Within PBEsol, Co2Fe3 (space group C2/m) ((001) plane strained biaxially by -2.4%) (remark: without LO-TO splitting) is found to have a highest phonon wavenumber at q = 0 (without LO–TO splitting) of 334 1/cm.